Computed values

orthorhombic Rb2Al2Si3O10 in Fdd2, 300 K by r2SCAN → phonon frequency below which 50% of the heat is carried for a grain size of 100 nm 224 cm-1, phonon frequency below which 90% of the heat is carried for a grain size of 100 nm 571 cm-1
WC-type MoN by r2SCAN → molybdenum phonon band centre 207 cm-1, nitrogen phonon band centre 440 cm-1